{"compound": "bare Ru(0001) slab", "system": "reaction [C6H17N2Si]* + CoCp(CO)2 → [C6H17N2Si]Co(C5H5)(CO)* + CO (CoCp(CO)2 = dicarbonyl(cyclopentadienyl)cobalt) at a full inhibitor layer of bis(dimethylamino)dimethylsilane (bound by SiMe2(NMe2)2 → SiC6H17N2* + ½ H2; 1.9 per nm²), A = 1.57 nm², P = 10 Pa", "method": "transition-state theory on optB88-vdW//r²SCAN+rVV10", "remark": "not checked against measurements; its electronic state is in doubt; with estimated vibrations", "log10 of the rate constant of the reaction from the adsorbed state in s⁻¹ (250 °C)": -5.7}
{"compound": "Be-doped rock-salt MgO (4 Be replacing Mg in 16 formula units)", "system": "(111) thin film with -1% in-plane biaxial strain, single quasirandom configuration, P1 space group", "method": "r²SCAN+rVV10", "remark": "not checked against measurements; for one orientation of the dopants", "share of O in the valence band edge": 0.97, "share of O in the conduction band edge": 0.50, "share of Mg in the conduction band edge": 0.32, "share of Be in the conduction band edge": 0.18}